First-principles data

* LuCoMnSi₂ in I4̄m2, Y substitutional on Lu, 1 of 5 replaced: PBE substitutional energy -0.13 eV
* tungsten digermanide in I4/mmm, Al substitutional on Ge, 1 of 18 replaced: PET-OMAD-S (machine-learned potential) substitutional energy -0.39 eV
* B11 TiAg, Pd substitutional on Ag, 1 of 16 replaced: PBEsol substitutional energy -0.69 eV
* scandium aluminate in R3, Ti substitutional on Sc (site 2 of 2), 1 of 8 replaced: WC (remark: doubtful: it includes the strain energy of another functional's geometry) substitutional energy 2.22 eV
* ordered GaSe₀.₅S₀.₅ in P6̄m2, Bi substitutional on S, 1 of 8 replaced: MACE-MPA-0 (machine-learned potential) (remark: doubtful: it includes the strain energy of another functional's geometry) substitutional energy 1.94 eV
* ordered Ge₀.₁₂₅Si₀.₈₇₅ in R3, As substitutional on Ge, 1 of 4 replaced: PBEsol substitutional energy 0.11 eV
* TiNbAlC in P3̄m1, W substitutional on Ti, 1 of 8 replaced: PET-OMat-S (machine-learned potential) substitutional energy 0.73 eV
* SnSi₄C₂Ge₃ in Cm, Sb substitutional on Ge (site 3 of 3), 1 of 9 replaced: PBEsol substitutional energy 0.84 eV
* Sc₂InN₃ in P3̄m1, S substitutional on N (next to 6 Sc), 1 of 12 replaced: MACE-MPA-0 (machine-learned potential) substitutional energy 0.83 eV
* Ge₂SbAlTe₅ in P3m1, Cd substitutional on Al, 1 of 4 replaced: rVV10 substitutional energy 0.36 eV
* BST50 in R3m, As substitutional on O (6-fold site), 1 of 18 replaced: revPBE (remark: doubtful: it includes the strain energy of another functional's geometry) substitutional energy 7.42 eV
* ZrSnS4 in P3m1, Al substituting for Sn, 1 in 4: PBE+D3(BJ) substitutional energy -0.39 eV
* gamma-GaSe in R3m, Sb substituting for Se (site 1 of 2), under -1% of biaxial strain in the (0001) plane, 1 in 14: rVV10 (remark: doubtful: it includes the strain energy of another functional's geometry) substitutional energy 2.04 eV
* LaAl₂Ge₂ in P3̄m1, Si substitutional on Ge, 1 of 12 replaced: LAK (remark: doubtful: it includes the strain energy of another functional's geometry) substitutional energy 0.07 eV
* TiMoS₄ in P6̄m2, Sb substitutional on S (next to 3 Mo), 1 of 16 replaced: PBE+D3(BJ) substitutional energy 2.02 eV
* IrRhAl₄ in I4/mmm, Li substitutional on Rh, 1 of 4 replaced: MACE-MPA-0 (machine-learned potential) substitutional energy 2.40 eV
* YPtSb in F-43m, Zr substituting for Y, 1 in 8: r2SCAN (remark: doubtful: it includes the strain energy of another functional's geometry) substitutional energy 1.34 eV
* ZnTlGaO₄ in R3m, Cl substitutional on O (next to 1 Ga), 1 of 16 replaced: PBE substitutional energy 2.31 eV
* lanthanum hafnate pyrochlore, N substitutional on O (next to 4 La), 1 of 28 replaced: PBE substitutional energy 5.97 eV
* MoZn₇ in Fm3̄m, Li substitutional on Zn (next to 12 Zn), 1 of 28 replaced: PET-OMat-S (machine-learned potential) substitutional energy -1.04 eV
* aluminum antimonide in P3m1, Si substitutional on Al, 1 of 18 replaced: PBEsol (remark: doubtful) substitutional energy 1.31 eV
* MgBi in P6̄m2, In substitutional on Bi, +1% biaxial strain in the (0001) plane, 1/18 doping: PET-OMat-S (machine-learned potential) substitutional energy -0.33 eV
* Ga₂AlN₃ in P3m1, Si substitutional on Ga (site 2 of 2), 1 of 8 replaced: r2SCAN (remark: doubtful: it includes the strain energy of another functional's geometry) substitutional energy 0.68 eV
* ordered Sn₀.₂Si₀.₈C in R3m, Al substitutional on Si (site 4 of 4), 1 of 16 replaced: PBEsol (remark: doubtful) substitutional energy 1.09 eV
* SrAg₂AlSb in I4mm, Ba substitutional on Sr, 1 of 5 replaced: LDA substitutional energy 0.07 eV
* chalcopyrite magnesium silicon arsenide, P substitutional on As, 1 of 16 replaced: rSCAN (remark: doubtful: it includes the strain energy of another functional's geometry) substitutional energy -0.18 eV
* V₃CrO₈ in Cmmm, Ta substitutional on vanadium (site 2 of 2), 1 of 6 replaced: r2SCAN (remark: doubtful: it includes the strain energy of another functional's geometry) substitutional energy -2.09 eV
* zinc blende Si₀.₅Ge₀.₅, P substitutional on Si, 1 of 16 replaced: SevenNet-l3i5 (machine-learned potential) substitutional energy 0.18 eV
* Zr₄Al₂CN in P3̄m1, P substitutional on C, 1 of 4 replaced: PBE (remark: doubtful: it includes the strain energy of another functional's geometry) substitutional energy 0.27 eV
* ordered CdSe₀.₅Te₀.₅ in R3m, Sb substitutional on Te, biaxial ε∥ = -1.2% in (0001) ({111} in cubic indices), 1/7 substitution: PBE substitutional energy 1.53 eV
* indium fluoride in R3̄c, Sn substitutional on In, 1 of 8 replaced: PBEsol+D3 (remark: doubtful: it includes the strain energy of another functional's geometry) substitutional energy 1.16 eV
* willemite-II silicon nitride, C substitutional on N, 1 of 16 replaced: RPBE (remark: doubtful: it includes the strain energy of another functional's geometry) substitutional energy 2.86 eV